DFT results

Compound & System & Functional & Remark & Nuclear quadrupole coupling constant C_Q of ⁷¹Ga [MHz] \\
\hline
low-density amorphous InGaZnO4 (4.75 g/cm³) & Ga atom (bonded to 4 O at 1.81 to 1.89 Å) (the 3rd highest in coupling of 4 such), quenched, defect-free, sample ID 8 & LAK on r2SCAN geometries & such values missed their lab check; a learned potential made the glass; the sign means little, as η is near 1 & 9.5 \\